First-principles data

compound	case	theory	remark	result
clean TiN(100)	reaction RuCpEt(CO)2 → Ru(C5H5)(CO)2* + Et* (RuCpEt(CO)2 = dicarbonyl(cyclopentadienyl)(ethyl)ruthenium) at a full inhibitor layer of acetylacetone (enol) (bound by Hacac → C5H7O2* + ½ H2; 3.4 per nm²), less one molecule per cell,, 1.78 nm² cell	rev-vdW-DF2//r2SCAN+rVV10	not checked against measurements	reaction energy with the products still adsorbed, referenced to the separated reactants -0.47 eV
bare Ru(0001)	H2O adsorbed on a full inhibitor layer of 1-hexyne (bound by BuCCH → C6H9* + ½ H2; 6.3 per nm²), 1.57 nm² cell	rev-vdW-DF2//r2SCAN+rVV10	r2SCAN+rVV10 missed its lab check on layers' densities and losses	energy change on adsorption of the intact molecule (negative if bound) -0.12 eV
wurtzite CoO(0001) with 5.7 bridging OH per nm² (a model of native cobalt oxide)	reaction O-H* + MoO2Cl2 → O-MoO2Cl* + HCl at a full inhibitor layer of acetylacetone (enol) (bound by Hacac + OH* → C5H7O2* + H2O; 2.8 per nm²), less one molecule per cell,, 1.40 nm² cell	rev-vdW-DF2//r2SCAN+rVV10	not checked against measurements; from a constrained structure, not a true saddle; other bonds change too; the true top may be higher; this method nearly closes the oxide's gap	transition-state energy relative to the separated reactants -1.85 eV; increase in TS energy caused by the inhibitor, relative to the uninhibited surface, each at its best site -0.58 eV
Si(100)-(2×1), with one H on each dimer atom	reaction Si-H* + NiCp2 → Si-Ni(C5H5)* + CpH (NiCp2 = bis(cyclopentadienyl)nickel), 1.18 nm² cell, gas at 10 Pa	transition-state theory on rev-vdW-DF2//r2SCAN+rVV10	this method missed its lab check on sticking probabilities; a spin crossing wasn't calculated; its electronic state is in doubt	log10 of net reaction events per site per second at 150 °C, disregarding competing reactions -4.6; log10 of net reaction events per site per second at 250 °C, disregarding competing reactions -3.9; log10 of net reaction events per site per second at 350 °C, disregarding competing reactions -3.3; log10 of net reaction events per site per second at 450 °C, disregarding competing reactions -3.0
OH-terminated amorphous SiO2 (4.1 OH nm⁻²)	reaction [C4H12NSi]* + CoCp(CO)2 → [C4H12NSi]Co(C5H5)(CO)* + CO (CoCp(CO)2 = dicarbonyl(cyclopentadienyl)cobalt) at a full inhibitor layer of bis(dimethylamino)dimethylsilane (bound by SiMe2(NMe2)2 + H* → SiC4H12N* + C2H7N; 2.1 per nm²), less one molecule per cell,, 1.45 nm² cell	ωB97M-V//r2SCAN+rVV10	not checked against measurements; one patch of a glass that a learned potential made; the reference layer relaxed to a lower form; the slab has a lower form	reaction energy with the products still adsorbed, referenced to the separated reactants 0.61 eV; reaction energy between isolated reactants and isolated products 0.72 eV
amorphous HfO2 with 6.7 OH per nm²	reaction O-H* + Hf(OiPr)4 → O-Hf(OiPr)3* + iPrOH (Hf(OiPr)4 = tetraisopropoxohafnium) at a full inhibitor layer of aniline (bound by aniline + OH* → C6H6N* + H2O; 4.2 per nm²), 1.19 nm² cell	ωB97M-V//r2SCAN+rVV10	not checked against measurements; a surface atom is drawn up, over an unknown barrier; one patch of a glass that a learned potential made	reaction energy with the products still adsorbed, referenced to the separated reactants -0.12 eV; reaction energy between isolated reactants and isolated products 0.52 eV
a-Al2O3 (F coverage: 7.2 nm⁻²)	bis(ethylcyclopentadienyl)ruthenium adsorbed, 1.11 nm² cell	transition-state theory on HSE06-D3(BJ)//r2SCAN+rVV10	not checked against measurements; one patch of a glass that a learned potential made; the slab has a lower form	activation energy for molecular desorption from the Arrhenius equation at 250 °C 1.26 eV; log10(k_des/s⁻¹) for molecular desorption at 150 °C 2.6; log10(k_des/s⁻¹) for molecular desorption at 250 °C 5.5; log10(k_des/s⁻¹) for molecular desorption at 350 °C 7.4; log10(k_des/s⁻¹) for molecular desorption at 450 °C 8.8
clean (110) facet of Mo	reaction MoF6 → MoF4* + F* + F* at a full inhibitor layer of butanethiol (bound by BuSH → C4H9S* + ½ H2; 5.9 per nm²), 1.54 nm² cell	rev-vdW-DF2//r2SCAN+rVV10	not checked against measurements; the inhibitors move aside, over an unknown barrier; the top may be a constrained point on the way into the layer	transition-state energy relative to the separated reactants 0.49 eV
clean (100) facet of Cu	reaction Ru(tmm)(CO)3 → Ru(tmm)(CO)2* + CO* (Ru(tmm)(CO)3 = tricarbonyl(trimethylenemethane)ruthenium) at a full inhibitor layer of butanethiol (bound by BuSH → C4H9S* + ½ H2; 5.9 per nm²), 1.01 nm² cell	r2SCAN+rVV10	a surface atom is drawn up, over an unknown barrier; an unconfirmed saddle	reacting Ru-C distance at the transition state 2.76 Å; reacting Ru-Cu distance at the transition state 2.48 Å; reacting C-Cu distance at the transition state 1.81 Å
clean (110) facet of W	reaction Hf(NEtMe)4 → Hf(NEtMe)3* + NEtMe* (Hf(NEtMe)4 = tetrakis(ethylmethylamido)hafnium) at a full inhibitor layer of aniline (bound by aniline → C6H6N* + ½ H2; 2.7 per nm²), 1.48 nm² cell	r2SCAN+rVV10	not checked against measurements; from a constrained structure, not a true saddle; the inhibitors move aside, over an unknown barrier	transition-state energy relative to the separated reactants 2.61 eV; reaction barrier from the adsorbed state 3.65 eV; increase in TS energy caused by the inhibitor, relative to the uninhibited surface, each at its best site 5.88 eV
amorphous WO3 slab with a surface OH density of 4.1 per nm², modeling the native oxide on tungsten	reaction Mo(NMe2)4 → Mo(NMe2)3* + NMe2* (Mo(NMe2)4 = tetrakis(dimethylamido)molybdenum), 1.46 nm² cell	optB88-vdW//r2SCAN+rVV10	r2SCAN+rVV10 missed its lab check on barriers; from a constrained structure, not a true saddle; its electronic state is in doubt; one patch of a glass that a learned potential made	reaction barrier from the adsorbed state 0.51 eV; transition-state energy relative to the separated reactants -1.71 eV
disordered RuO2 layer on Ru(0001), with 3.8 OH per nm² (a model of ruthenium's native oxide)	reaction C4H12NOSi* + H* → C4H13NOSi at a full inhibitor layer of bis(dimethylamino)dimethylsilane (bound by SiMe2(NMe2)2 + H* → SiC4H12N* + C2H7N; 1.9 per nm²), 1.57 nm² cell	r2SCAN+rVV10	one patch of a glass that a learned potential made	QTAIM charge of the reacting H atom at the transition state 0.66 e